{"compound": "baddeleyite-type hafnium oxide", "system": "strontium substituting for hafnium next to sulfur substituting for oxygen (Sr_Hf–S_O), charge -1, spin 1/2, on the O site with 3 Hf at a mean 2.08 Å, about C1 symmetry, nucleus: Hf with 6 O at 2.02 to 2.21 Å and 1 S at 2.49 Å, 2.49 Å from the atom with the most spin", "method": "hybrid DFT (HSE06)", "remark": "this charge is never the stable one; the isotropic part lacks core polarization", "A_iso(¹⁷⁷Hf) [MHz]": -12.1, "¹⁷⁷Hf dipolar HFC A_dip (A∥ = A_iso + 2A_dip) [MHz]": -0.67}